Calculated properties

SrN<sub>6</sub> (space group P2<sub>1</sub>/m, #11) / DFT (PBEsol) / onset of strong absorption (10 per μm): 4.293 eV / reflectance at 589 nm: 13.60 % / refractive index at 589 nm: 2.168 / extinction coefficient at 589 nm: 0.000 / refractive index at 193 nm: 0.554 / extinction coefficient at 193 nm: 1.746
FePd3Ni4 (space group I4/mmm) / DFT (PBEsol) / lattice constant a: 3.697 Å / lattice constant c: 14.28 Å / density: 10.38 g/cm³ / mean distance to the nearest neighbour: 2.545 Å
InAlCuAgTe<sub>4</sub> (space group I-4, #82) / DFT (PBEsol) / bulk modulus: 51 GPa
CaO (space group Pm-3m) / DFT (PBEsol) / hole mass (harmonic mean over directions): 0.698 m_e
InSiO<sub>3</sub> (space group P-31m, #162), on the lattice of InGeO3 / DFT (r2SCAN) / calculated band gap: 1.76 eV
Ba<sub>4</sub>Si<sub>2</sub>N<sub>4</sub>Br<sub>2</sub>ICl (space group P1, #1), on the lattice of Ba4C2N4Br2ICl / DFT (PBEsol) / calculated band gap: 2.27 eV
hexagonal tantalum heminitride (space group P-31m, #162), +2.4% uniaxial strain along [1-100] / DFT (PBEsol) / density of states within about 0.2 eV of the Fermi level: 0.363 states/eV per atom / energy relative to the unstrained cell: 8.275 meV/atom / uniaxial stress, positive in tension: 8.612 GPa
H6MnO3F3 (space group R3m) / DFT (r2SCAN) (remark: doubtful: it includes the strain energy of another functional's geometry) / formation energy: -1.60 eV per atom